First-principles data

With DFT (r2SCAN), we obtain for rhombohedral MoB3 (molybdenum triboride) (R-3m, #166) (+2.4% biaxial strain in the (0001) plane) an out-of-plane strain ε⊥ for the (0001) orientation of -1.666 %.